Calculated properties

C10H8BrN3O2 (P21/m) by EV93 → calculated electronic band gap 2.50 eV
thiourea phase V (CH4N2S), uniaxial [001] strain of +2.4% by B3PW91 → calculated electronic band gap 4.96 eV
ytterbium monoselenide (Pm-3m) by optB86b-vdW (remark: 4f levels left out) → calculated electronic band gap 0.37 eV [lab value: YbSe (Fm-3m): optical gap = 1.5 eV (optical absorption)]
C6H8Br4Hg2N2 (P-1), cell parameters taken from C6H8Cl4Hg2N2 by optB88-vdW → calculated electronic band gap 2.26 eV